transition-state theory on r2SCAN+rVV10 predicts that HfI4 adsorbed on a full inhibitor layer of butanethiol (bound by BuSH → C4H9S* + ½ H2; 6.1 per nm²) on clean Cu(111) (10 Pa gas pressure, 1.48 nm² cell) (remark: not checked against measurements; with estimated vibrations) has a log10 of the equilibrium fractional coverage by the intact molecule at 250 °C, ignoring reactions of -11.2.

transition-state theory on r2SCAN+rVV10 gives RuO4 adsorbed on a full inhibitor layer of (dimethylamino)trimethylsilane (bound by SiMe3(NMe2) → SiC5H14N* + ½ H2; 1.9 per nm²) on bare Ru(0001) (1.57 nm² cell, gas at 10 Pa) (remark: not checked against measurements; the inhibitors move aside, over an unknown barrier; with estimated vibrations) a log10 of the equilibrium fractional coverage by the intact molecule at 250 °C, ignoring reactions of 0.0.

transition-state theory on rev-vdW-DF2//r2SCAN+rVV10 gives MoO2Cl2 adsorbed on a full inhibitor layer of acetic acid (bound by AcOH + NH2* → C2H3O2* + NH3; 4.3 per nm²), less one molecule per cell, on a-Si3N4 with 4.3 NH2/nm² and 4.3 NH/nm² (10 Pa gas pressure, 1.16 nm² cell) (remark: not checked against measurements; one patch of a glass that a learned potential made; the slab has a lower form; with estimated vibrations) a log10 of the equilibrium fractional coverage by the intact molecule at 400 °C, ignoring reactions of -5.6.

transition-state theory on optB88-vdW//r2SCAN+rVV10 gives tricarbonyl(1,3-cyclohexadiene)ruthenium adsorbed on a full inhibitor layer of butylphosphonic acid (bound by BuPO3H2 + OH* → PC4H10O3* + H2O; 3.4 per nm²) on amorphous SiO2 with 4.1 OH per nm² (1.45 nm² cell, gas at 10 Pa) (remark: not checked against measurements; one patch of a glass that a learned potential made; the slab has a lower form; with estimated vibrations) a log10 of the equilibrium fractional coverage by the intact molecule at 250 °C, ignoring reactions of -6.5.

transition-state theory on rev-vdW-DF2//r2SCAN+rVV10 gives tetrakis(dimethylamido)hafnium adsorbed on a full inhibitor layer of acetic acid (bound by AcOH → C2H3O2* + ½ H2; 7.4 per nm²) on clean W(110) (10 Pa gas pressure, 1.48 nm² cell) (remark: not checked against measurements; with estimated vibrations) a log10 of the equilibrium fractional coverage by the intact molecule at 250 °C, ignoring reactions of -11.2.

transition-state theory on r2SCAN+rVV10 gives bis(ethylcyclopentadienyl)ruthenium adsorbed on a full inhibitor layer of chlorotrimethylsilane (bound by SiMe3Cl → SiC3H9* + Cl*; 2.2 per nm²), less one molecule per cell, on clean TiN(100) surface (10 Pa gas pressure, 1.78 nm² cell) (remark: not checked against measurements; with estimated vibrations) a log10 of the equilibrium fractional coverage by the intact molecule at 250 °C, ignoring reactions of -0.2.

transition-state theory on HSE06-D3(BJ)//r2SCAN+rVV10 predicts that isopropoxodimethylaluminium adsorbed on a full inhibitor layer of acetic acid (bound by AcOH + OH* → C2H3O2* + H2O; 5.4 per nm²), less one molecule per cell, on a-Al2O3 with a surface OH coverage of 7.2 per nm² (10 Pa gas pressure, 1.11 nm² cell) (remark: not checked against measurements; one patch of a glass that a learned potential made; the reference layer relaxed to a lower form; the slab has a lower form; with estimated vibrations) has a log10 of the equilibrium fractional coverage by the intact molecule at 250 °C, ignoring reactions of -2.0.

transition-state theory on r2SCAN+rVV10 predicts that HfCl4 adsorbed on a full inhibitor layer of 2,2,6,6-tetramethyl-3,5-heptanedione (enol) (bound by Hthd + OH* → C11H19O2* + H2O; 1.7 per nm²), less one molecule per cell, on a-HfO2 with a surface OH coverage of 6.7 per nm² (10 Pa gas pressure, 1.19 nm² cell) (remark: not checked against measurements; one patch of a glass that a learned potential made; with estimated vibrations) has a log10 of the equilibrium fractional coverage by the intact molecule at 250 °C, ignoring reactions of 0.0.

transition-state theory on r2SCAN+rVV10 predicts that H2 adsorbed on a full inhibitor layer of butylphosphonic acid (bound by BuPO3H2 + OH* → PC4H10O3* + H2O; 3.4 per nm²) on a-TiO2 with a surface OH coverage of 4.1 per nm² (10 Pa gas pressure, 1.46 nm² cell) (remark: this method missed its lab check on layers' densities and losses; one patch of a glass that a learned potential made) has a log10 of the equilibrium fractional coverage by the intact molecule at 250 °C, ignoring reactions of -6.9.